At the r²SCAN level, cubic TaCr$_{2}$ (space group #227) shows a B$_{0}$ of 260 GPa.